DFT results

Li2ScHfPd2In2 (P-4m2)
functional: r2SCAN meta-GGA
occupation n_5s per In atom: 1.2
centre of gravity of the occupied In 5s states with respect to the Fermi energy: -5.91 eV
occupation n_5p per In atom: 2.8
centre of gravity of the occupied In 5p states with respect to the Fermi energy: -2.07 eV

Ca2Al2O5 (dicalcium aluminate) (Fmmm)
functional: r2SCAN meta-GGA
occupation n_3p per Al atom: 0.7
centre of gravity of the occupied Al 3p states with respect to the top of the valence band: -3.85 eV
occupation n_2p per O atom: 5.3
centre of gravity of the occupied O 2p states with respect to the top of the valence band: -2.51 eV

Hf2RuSi2 (C2/m)
functional: r2SCAN meta-GGA
occupation n_5d per Hf atom: 3.1
centre of gravity of the occupied Hf 5d states with respect to the Fermi energy: -2.56 eV
occupation n_4d per Ru atom: 7.5
centre of gravity of the occupied Ru 4d states with respect to the Fermi energy: -3.06 eV
occupation n_3p per Si atom: 2.9
centre of gravity of the occupied Si 3p states with respect to the Fermi energy: -3.88 eV

TiVFe4 (F-43m)
functional: r2SCAN meta-GGA
occupation n_3d per Ti atom: 2.9
centre of gravity of the occupied Ti 3d states with respect to the Fermi energy: -2.12 eV
occupation n_3d per V atom: 3.8
centre of gravity of the occupied V 3d states with respect to the Fermi energy: -2.18 eV
occupation n_3d per Fe atom: 6.8
centre of gravity of the occupied Fe 3d states with respect to the Fermi energy: -2.70 eV

InBrF2 (C2/m)
functional: r²SCAN+rVV10
occupation n_5s per In atom: 0.6
centre of gravity of the occupied In 5s states with respect to the top of the valence band: -5.24 eV
occupation n_5p per In atom: 0.7
centre of gravity of the occupied In 5p states with respect to the top of the valence band: -3.26 eV
occupation n_4p per Br atom: 5.2
centre of gravity of the occupied Br 4p states with respect to the top of the valence band: -1.27 eV

RhZn2Al6 (P-62m)
functional: r2SCAN meta-GGA
occupation n_4d per Rh atom: 8.5
centre of gravity of the occupied Rh 4d states with respect to the Fermi energy: -3.64 eV
occupation n_3d per Zn atom: 9.9
centre of gravity of the occupied Zn 3d states with respect to the Fermi energy: -8.06 eV
occupation n_3p per Al atom: 2.3
centre of gravity of the occupied Al 3p states with respect to the Fermi energy: -4.36 eV

C7H10N2O5 (P2_1)
functional: r²SCAN+rVV10
occupation n_2p per N atom: 3.5
centre of gravity of the occupied N 2p states with respect to the top of the valence band: -5.16 eV

Na2PaNpTe4 (P2/m)
functional: r²SCAN+rVV10
occupation n_6d per Pa atom: 2.5
occupation n_5f per Pa atom: 1.9
centre of gravity of the occupied Pa 5f states with respect to the Fermi energy: -0.81 eV
occupation n_6d per Np atom: 2.1
occupation n_5f per Np atom: 4.2
centre of gravity of the occupied Np 5f states with respect to the Fermi energy: -1.45 eV

PdAuSe4 (C2/m)
functional: r2SCAN meta-GGA
occupation n_4d per Pd atom: 8.8
centre of gravity of the occupied Pd 4d states with respect to the Fermi energy: -3.98 eV
occupation n_5d per Au atom: 9.3
centre of gravity of the occupied Au 5d states with respect to the Fermi energy: -4.86 eV
occupation n_4p per Se atom: 4.3
centre of gravity of the occupied Se 4p states with respect to the Fermi energy: -3.69 eV

SrAu2Al (Pnma)
functional: r2SCAN meta-GGA
occupation n_5d per Au atom: 9.7
centre of gravity of the occupied Au 5d states with respect to the Fermi energy: -4.98 eV
occupation n_3p per Al atom: 2.6
centre of gravity of the occupied Al 3p states with respect to the Fermi energy: -3.24 eV

NbV2Mn3 (P4/mmm)
functional: r2SCAN meta-GGA
occupation n_4d per Nb atom: 4.5
centre of gravity of the occupied Nb 4d states with respect to the Fermi energy: -1.98 eV
occupation n_3d per V atom: 3.9
centre of gravity of the occupied V 3d states with respect to the Fermi energy: -1.93 eV
occupation n_3d per Mn atom: 5.8
centre of gravity of the occupied Mn 3d states with respect to the Fermi energy: -2.47 eV

SrCu3S3 (R-3)
functional: r2SCAN meta-GGA
occupation n_3d per Cu atom: 9.7
centre of gravity of the occupied Cu 3d states with respect to the Fermi energy: -2.18 eV
occupation n_3p per S atom: 5.1
centre of gravity of the occupied S 3p states with respect to the Fermi energy: -3.66 eV

Zr4VNi4P4 (I4/m)
functional: r2SCAN meta-GGA
occupation n_4d per Zr atom: 3.3
centre of gravity of the occupied Zr 4d states with respect to the Fermi energy: -2.76 eV
occupation n_3d per V atom: 3.9
centre of gravity of the occupied V 3d states with respect to the Fermi energy: -1.22 eV
occupation n_3d per Ni atom: 8.9
centre of gravity of the occupied Ni 3d states with respect to the Fermi energy: -2.18 eV

C6H4BF3O2 (trifluorophenylboronic acid) (P-1)
functional: r²SCAN+rVV10
occupation n_2p per O atom: 4.9
centre of gravity of the occupied O 2p states with respect to the top of the valence band: -4.54 eV
occupation n_2p per F atom: 5.2
centre of gravity of the occupied F 2p states with respect to the top of the valence band: -6.04 eV

Cs3Ag2CdCl9 (P-3m1)
functional: r²SCAN+rVV10
occupation n_5p per Cs atom: 6.0
centre of gravity of the occupied Cs 5p states with respect to the Fermi energy: -6.62 eV
occupation n_4d per Ag atom: 9.5
centre of gravity of the occupied Ag 4d states with respect to the Fermi energy: -3.44 eV
occupation n_4d per Cd atom: 10
centre of gravity of the occupied Cd 4d states with respect to the Fermi energy: -7.61 eV

MnFe3 (P63/mmc)
functional: r2SCAN meta-GGA
occupation n_3d per Mn atom: 5.5
centre of gravity of the occupied Mn 3d states with respect to the Fermi energy: -3.51 eV
occupation n_3d per Fe atom: 6.8
centre of gravity of the occupied Fe 3d states with respect to the Fermi energy: -2.43 eV